Simulation summary

| crystal | space group | system | theory | remark | result | measured |
|---|---|---|---|---|---|---|
| MAX-phase AlTi₂N | - | - | GGA-PBEsol | - | lattice constant a 2.965 Å; lattice constant c 13.53 Å; density 4.411 g/cm³; mean distance to the nearest neighbour 2.250 Å; shortest distance from Ti to its first shell of neighbours 2.062 Å; longest distance from Ti to its first shell of neighbours 2.062 Å | a = 2.99, c = 13.61 Å, density = 4.31 g/cm³ (hexagonal H phase, 298 K, calculated from lattice parameters) |
| tetragonal VTaN | P4/nmm | - | GGA-PBEsol | - | lattice constant a 3.043 Å; lattice constant c 7.355 Å; density 11.99 g/cm³; mean distance to the nearest neighbour 2.104 Å | - |
| trigonal ZnBeSeTe | P3m1 | - | GGA-PBEsol | - | lattice constant a 3.966 Å; lattice constant c 6.526 Å; density 5.248 g/cm³; mean distance to the nearest neighbour 2.332 Å; shortest distance from Be to its first shell of neighbours 2.224 Å; longest distance from Be to its first shell of neighbours 2.435 Å | - |
| hexagonal diamond Si | P63/mmc | - | GGA-PBEsol | - | lattice constant a 3.824 Å; lattice constant c 6.323 Å; density 2.330 g/cm³; mean distance to the nearest neighbour 2.347 Å; shortest distance from Si to its first shell of neighbours 2.347 Å; longest distance from Si to its first shell of neighbours 2.365 Å | a = 3.8, c = 6.28 Å (δ-Si, α-La type, decompressed from β-Si); Si (Fd-3m): density = 2.3296 g/cm³ (near STP) |
| cubic Na (sodium) | Im3̄m | - | GGA-PBEsol | doubtful | lattice constant a 4.172 Å; mean distance to the nearest neighbour 3.613 Å; shortest distance from Na to its first shell of neighbours 3.613 Å; longest distance from Na to its first shell of neighbours 3.613 Å | a = 4.3 Å (298 K) |
| monoclinic Mg₃As₂ (magnesium arsenide) | C2/m | - | GGA-PBEsol | - | lattice constant a 7.373 Å; lattice constant b 4.264 Å; lattice constant c 6.685 Å; density 3.520 g/cm³; mean distance to the nearest neighbour 2.664 Å; mean distance from As to its 7 nearest neighbours 2.753 Å | Mg3As2 (cubic, Ia-3): density = 3.148 g/cm³ (298 K) |
| perovskite potassium tantalate | - | at 2 GPa | GGA-PBEsol | - | lattice constant a 3.977 Å; density 7.074 g/cm³; mean distance to the nearest neighbour 2.153 Å; shortest distance from O to its first shell of neighbours 1.989 Å; longest distance from O to its first shell of neighbours 1.989 Å; change in volume -0.952 % | KTaO3 (cubic, Pm-3m) at ambient pressure: density = 7.015 g/cm³ (single crystal); KTaO3 (perovskite, Pm-3m) at ambient pressure: a = 3.989 Å |
| zincblende boron phosphide | F4̄3m | at 20 GPa | GGA-PBEsol | - | lattice constant a 4.375 Å; density 3.314 g/cm³; mean distance to the nearest neighbour 1.895 Å; shortest distance from B to its first shell of neighbours 1.895 Å; longest distance from B to its first shell of neighbours 1.895 Å; change in volume -9.372 % | BP (sphalerite, F-43m) at ambient pressure: a = 4.538 Å (298 K, low-temperature form), density = 2.97 g/cm³ (theoretical (X-ray) density) |